Computed values

crystal	space group	system	theory	calculated E_gap [eV]
VTe2H	R3m	2D sheet, 1 layer thick	PBEsol+DMFT	0.8